First-principles data

* PbCdBr₄, 2D form: GLLB-SC theoretical minimum direct band gap 5.075 eV